First-principles data

At the r2SCAN with HSE06 band edges level, Ni2Si on top of Si(111), with interfacial Mg (remark: this method failed its lab check) shows an electron barrier of 0.25 eV and a hole barrier of 0.87 eV.

At the r2SCAN with HSE06 band edges level, α-FeSi2 on top of InP(001) (remark: this method failed a lab check: a barrier's change between two contacts on one III–V crystal; this method failed a lab check: a barrier's change between two nitrides or other such compounds on Si or Ge) shows an electron barrier of 0.35 eV and a hole barrier of 0.99 eV.

At the r2SCAN+rVV10 with HSE06 band edges level, Heusler Co2MnGe(111) on cubic Cs2SnCl6(111) (remark: this method failed a lab check: a barrier's change between two metals on one substrate) shows an electron barrier of 0.03 eV and a hole barrier of 3.89 eV.

According to r2SCAN with HSE06 band edges, ZrVSi on 6H-SiC(000-1) (remark: this method failed its lab check) has an electron barrier of 1.81 eV and a hole barrier of 1.10 eV.